LDA run on rhombohedral ScSbSe2Te in R3m finished: mean atomic volume = 26 Å³ per atom